At the PET-MAD-S 1.6 (machine-learned potential) level, Al3PAsSb [P3m1] shows a Voigt–Reuss–Hill shear modulus of 35.94 GPa, a polycrystalline Young's modulus (Hill) of 90.83 GPa, a single-crystal elastic constant C11 of 114.4 GPa, a single-crystal elastic constant C12 of 39.76 GPa, a single-crystal elastic constant C13 of 33.58 GPa and a single-crystal elastic constant C33 of 134.7 GPa.

At the MACE-MPA-0 (machine-learned potential) level, CrMoN2 [Pmm2, orthorhombic] shows a Voigt–Reuss–Hill shear modulus of 164.0 GPa and a polycrystalline Young's modulus (Hill) of 424.8 GPa.

According to EAM (force field), Fe4Ni [Fmmm, orthorhombic] has a Voigt–Reuss–Hill shear modulus of 64.26 GPa, a polycrystalline Young's modulus (Hill) of 169.9 GPa, a Hill-averaged Poisson ratio of 0.322, a polycrystalline longitudinal elastic wave velocity vl of 5.526 km/s, an isotropic aggregate VS of 2.830 km/s and a θD^el of 416.0 K.

According to PET-OMat-S (machine-learned potential), Hf6MoGa2 [P-62m, hexagonal] has a Voigt–Reuss–Hill shear modulus of 28.41 GPa, a polycrystalline Young's modulus (Hill) of 78.54 GPa, a single-crystal elastic constant C11 of 149.0 GPa, a single-crystal elastic constant C12 of 83.69 GPa, a single-crystal elastic constant C13 of 107.2 GPa and a single-crystal elastic constant C33 of 112.2 GPa.

According to MACE-MPA-0 (machine-learned potential), Cd2InGa3O8 [R-3m] has a Voigt–Reuss–Hill shear modulus of 48.30 GPa, a polycrystalline Young's modulus (Hill) of 129.8 GPa, a single-crystal elastic constant C11 of 213.3 GPa, a single-crystal elastic constant C12 of 98.88 GPa, a single-crystal elastic constant C13 of 91.15 GPa and a single-crystal elastic constant C33 of 262.3 GPa.

At the LDA level, zinc-blende CdTe shows a Voigt–Reuss–Hill shear modulus of 12.86 GPa, a polycrystalline Young's modulus (Hill) of 35.48 GPa, a single-crystal elastic constant C11 of 70.34 GPa, a single-crystal elastic constant C12 of 33.37 GPa, a single-crystal elastic constant C13 of 44.10 GPa and a single-crystal elastic constant C33 of 59.34 GPa. In the lab, it shows a shear modulus of 14 GPa (polycrystal, 298 K), a Young's modulus of 37 GPa (zincblende), a C11 of 53.3 GPa (zinc blende) and a C12 of 37.4 GPa (zinc blende, 298 K).

According to PET-MAD-S 1.6 (machine-learned potential), La2Au2GeIn [P3m1, trigonal] has a Voigt–Reuss–Hill shear modulus of 24.26 GPa, a polycrystalline Young's modulus (Hill) of 65.49 GPa, a single-crystal elastic constant C11 of 115.5 GPa, a single-crystal elastic constant C12 of 76.06 GPa, a single-crystal elastic constant C13 of 58.53 GPa and a single-crystal elastic constant C33 of 72.34 GPa.

At the r2SCAN level, HgMg3S3Se [P3m1, trigonal] shows a Voigt–Reuss–Hill shear modulus of 18.29 GPa, a polycrystalline Young's modulus (Hill) of 49.54 GPa, a single-crystal elastic constant C11 of 82.53 GPa, a single-crystal elastic constant C12 of 47.47 GPa and a single-crystal elastic constant C13 of 39.40 GPa.

According to PET-OMat-S (machine-learned potential), PtNiGe [I-4m2, tetragonal] has a Voigt–Reuss–Hill shear modulus of 32.89 GPa, a polycrystalline Young's modulus (Hill) of 92.26 GPa, a single-crystal elastic constant C11 of 181.9 GPa, a single-crystal elastic constant C12 of 155.6 GPa, a single-crystal elastic constant C13 of 143.3 GPa and a single-crystal elastic constant C33 of 175.4 GPa.

According to GFN1-xTB (tight binding), Sn5Ge3 [P-43m, cubic] has a Voigt–Reuss–Hill shear modulus of 20.43 GPa, a polycrystalline Young's modulus (Hill) of 55.34 GPa, a single-crystal elastic constant C11 of 82.70 GPa, a single-crystal elastic constant C12 of 53.56 GPa, a single-crystal elastic constant C44 of 25.63 GPa and a Hill-averaged Poisson ratio of 0.354.

At the Stillinger-Weber (force field) level, Cd5S3SeTe [Imm2, orthorhombic] shows a Voigt–Reuss–Hill shear modulus of 32.44 GPa and a polycrystalline Young's modulus (Hill) of 81.35 GPa.

At the MACE-MPA-0 (machine-learned potential) level, ScTaO4 [Cmmm, orthorhombic] shows a Voigt–Reuss–Hill shear modulus of 89.82 GPa and a polycrystalline Young's modulus (Hill) of 232.3 GPa.